Simulation summary

PET-OMat-S (machine-learned potential) gives the As(Sn) defect in intermetallic CaYSn2 (P4/mmm) (1 of 16 replaced) a substitution energy of -0.39 eV.
HSE predicts that the Ba(Ca) defect in calcium yttrium zirconium arsenide CaY2ZrAs4 (P2/m) (1 of 4 replaced) has a substitution energy of 1.28 eV.
r2SCAN+rVV10 predicts that the Zn(Cu) defect in intermetallic Au5CuBi (P4/mmm) (1 of 4 replaced) has a substitution energy of -0.43 eV.
r2SCAN+rVV10 predicts that the Pd(Co) defect in intermetallic Mn6IrCo (P-6m2) (1 of 6 replaced) has a substitution energy of -0.15 eV.
HSE gives Cl substituting for S (site 3 of 3) in Zn6S5Te (R3) (1 in 20) a substitution energy of 1.95 eV.
MACE-MPA-0+D3(BJ) (machine-learned potential) predicts that the Hf(Y) defect in fergusonite yttrium niobate (1 of 8 replaced) has a substitution energy of 0.28 eV.
DFT-LDA gives the Bi(Pb) defect (next to 1 Se and 5 Te) in Pb4SeTe3 (P-1) (1 of 16 replaced) (remark: doubtful: it includes the strain energy of another functional's geometry) a substitution energy of 0.84 eV.
GGA-PBEsol gives vanadium at the indium position in chalcopyrite copper indium sulfide (1 of 8 replaced) a substitution energy of -0.01 eV.
r2SCAN+D3(BJ) gives the Hf(Sb) defect in Ag3SbTe4 (Pmn21) (1 of 4 replaced) a substitution energy of -1.90 eV.
r2SCAN+SOC gives the Br(S) defect in Sc4NS (C2/m) (1 of 6 replaced) (remark: doubtful: it includes the strain energy of another functional's geometry) a substitution energy of 2.61 eV.
r2SCAN+rVV10 predicts that As substituting for Mg in MgGeP2 (I-42d) (1 in 8) (remark: doubtful: it includes the strain energy of another functional's geometry) has a substitution energy of 3.29 eV.
r²SCAN gives the Mo(W) defect in titanium tungsten niobium selenide TiW2NbSe8 (P-6m2) (1 of 8 replaced) (remark: doubtful: it includes the strain energy of another functional's geometry) a substitution energy of -0.46 eV.
r²SCAN predicts that the Cd(Sn) defect in intermetallic Ga5AlSn (P4/mmm) (1 of 4 replaced) has a substitution energy of -0.13 eV.
r2SCAN+D3(BJ) predicts that Se substituting for As (site 1 of 3) in In8N3As5 (Pmm2) (1 in 10) has a substitution energy of -0.79 eV.
DFT-LDA gives the Cd(Au) defect in AuCu I (1 of 16 replaced) (remark: doubtful: it includes the strain energy of another functional's geometry) a substitution energy of 0.12 eV.
SOGGA gives Ga substituting for Zn in RhPt3Zn4 (P4/mmm) (1 in 16) a substitution energy of -0.47 eV.
GGA-PBEsol gives the Bi(S) defect (site 1 of 2) in scandium(III) sulfide (Fddd) (1 of 24 replaced) a substitution energy of 3.73 eV.
r²SCAN predicts that the W(Hf) defect in intermetallic HfZrV4 (F-43m) (1 of 4 replaced) has a substitution energy of -0.25 eV.
vdW-DF2 gives the I(S) defect (next to 3 Ge) in SnGe6S3Te4 (Cm) (1 of 6 replaced) (remark: doubtful: it includes the strain energy of another functional's geometry) a substitution energy of 0.95 eV.
TM predicts that Zr substituting for Cd in Cu2CdSnTe4 (I-42m) (1 in 4) (remark: doubtful: it includes the strain energy of another functional's geometry) has a substitution energy of -0.14 eV.
HSE gives the Pb(Cu) defect in copper indium aluminum sulfide Cu2InAlS4 (I-42m) (1 of 8 replaced) (remark: doubtful: it includes the strain energy of another functional's geometry) a substitution energy of 2.77 eV.
GGA-PBEsol predicts that the Ge(Ga) defect in intermetallic Ag6ZnGa (P4/mmm) (1 of 4 replaced) has a substitution energy of 0.52 eV.
MACE-MPA-0 (machine-learned potential) predicts that the Sb(Te) defect (next to 4 Ag and 2 Bi) in silver bismuth telluride Ag3BiTe4 (C2/m) (1 of 12 replaced) has a substitution energy of 0.50 eV.
MS-PBEl gives the I(Se) defect (3-fold site) in CuBSe2 (C2/m) (1 of 16 replaced) (remark: doubtful: it includes the strain energy of another functional's geometry) a substitution energy of 0.65 eV.
AM05 gives the Lu(Ti) defect (site 2 of 2) in Ni3Ti-type TiPt3 (1 of 8 replaced) (remark: doubtful: it includes the strain energy of another functional's geometry) a substitution energy of -0.60 eV.
HSE gives the Pd(Rh) defect in intermetallic HfRh2Ga (P4/mmm) (1 of 16 replaced) a substitution energy of 0.99 eV.
r²SCAN predicts that Se substituting for As (site 3 of 4) in In3Ga3P2As4 (P1) (1 in 8) (remark: doubtful) has a substitution energy of 0.04 eV.
rVV10 gives the In(Sn) defect (5-fold site) in ZrSnS3Se (P1) (1 of 4 replaced) a substitution energy of 0.28 eV.
MACE-MPA-0 (machine-learned potential) gives the Ca(Nb) defect in layered lithium niobite (1 of 8 replaced) a substitution energy of 0.39 eV.
HSE predicts that the Al(Sn) defect in intermetallic Ti2Sn (P63/mmc) (1 of 12 replaced) (remark: doubtful) has a substitution energy of 0.01 eV.
SevenNet-l3i5 (machine-learned potential) gives the Sb(Ge) defect (site 2 of 2) in SnGe3O8 (C2) (1 of 6 replaced) a substitution energy of 1.90 eV.
HSE gives the Ag(Rh) defect (14-fold site) in yttrium rhodium arsenide Y2Rh5As2 (P4/mmm) (1 of 20 replaced) (remark: doubtful: it includes the strain energy of another functional's geometry) a substitution energy of 0.28 eV.